DFT results

Q: What does BSE on r2SCAN give for ordered InAs0.5P0.5 (No. 115)?
A: The P K-edge XLD is 0.06 Mb and the E_CBM − E_peak for the first P K-edge XANES peak (BSE) is -1.9 eV.

Q: What does BSE on r2SCAN give for CaH4P2O8 (P-1)?
A: The P K-edge XLD is 1.30 Mb and the E_CBM − E_peak for the first P K-edge XANES peak (BSE) is 1.7 eV.

Q: What does BSE on r2SCAN give for Zn2PN3 (Cmc21)?
A: The P K-edge XLD is 0.69 Mb and the E_CBM − E_peak for the first P K-edge XANES peak (BSE) is -0.1 eV.

Q: What does BSE on r2SCAN give for zinc blende AlP (No. 216)?
A: The P K-edge XLD is 0.00 Mb and the E_CBM − E_peak for the first P K-edge XANES peak (BSE) is -2.1 eV.

Task: estimate the BSE on r2SCAN result for CsP3O8 (No. 147).
Answer: P K-edge XLD 0.83 Mb and E_CBM − E_peak for the first P K-edge XANES peak (BSE) 2.0 eV

Task: estimate the BSE on r2SCAN result for P (No. 12).
Answer: P K-edge XLD 0.42 Mb and E_CBM − E_peak for the first P K-edge XANES peak (BSE) 0.7 eV

Task: estimate the BSE on r2SCAN result for Mg2Si2As3P (No. 5).
Answer: P K-edge XLD 0.32 Mb and E_CBM − E_peak for the first P K-edge XANES peak (BSE) -0.2 eV

Task: estimate the BSE on r2SCAN result for PNF2 (No. 36).
Answer: P K-edge XLD 1.43 Mb and E_CBM − E_peak for the first P K-edge XANES peak (BSE) 3.9 eV

Task: estimate the BSE on r2SCAN result for Mg2SnGeP4 (I-4).
Answer: P K-edge XLD 0.05 Mb and E_CBM − E_peak for the first P K-edge XANES peak (BSE) 0.7 eV